Computed values

[r²SCAN on HSE06 geometries] tetragonal HfSiO4 (hafnium orthosilicate) (I41/amd, no. 141), H–vacancy defect pair (H_{i}–v_{O}), charge -2, spin 1/2, about C1 symmetry, nucleus: O with 1 Si at 1.62 Å and 2 Hf at 2.09 to 2.27 Å, 2.27 Å from the atom with the most spin: ¹⁷O quadrupole coupling constant = -3.05 MHz, N↑ − N↓ in the atom's Voronoi cell = 0.039 electrons
[B3LYP-D4/C-PCM with 12 explicit outer waters] aqueous [In(C6H4N3)(H2O)5]²⁺, octahedral, singlet, ligand bound by 1 ring N; ligand, in any protonation state: benzotriazole: ⟨r(In–N_ring)⟩ = 2.181 Å, In–water bond distance (avg.) = 2.219 Å, number of hydrogen bonds donated to outer-sphere water molecules = 10, number of hydrogen bonds accepted from outer-sphere water molecules = 5